Calculated properties

compound  case  theory  remark  core-level Ti 2p3/2 binding-energy shift (relative to the substrate's own line) [eV]
bare TiN(100)  surface Ti atom (bonded to 5 N, and to F of the adsorbate; 0.1 Å above the adsorbate-free surface's top heavy atom) beside adsorbed atomic F, coverage 0.86 per nm²  PBEsol ΔSCF on r2SCAN+rVV10 geometries  its lab check passed, but had no case like this  0.78
clean C54 TiSi2(001) surface  surface Ti atom (bonded to 8 Si, and to Cl of the adsorbate; level with the adsorbate-free surface's top heavy atom) beside intact adsorbed SiMe3Cl, coverage 0.64 per nm²  PBEsol ΔSCF on r2SCAN+rVV10 geometries  its lab check passed, but had no case like this; the thin slab distorts; the surface is metastable, as it has a lower form; at best metastable, as a reacted form is lower  0.52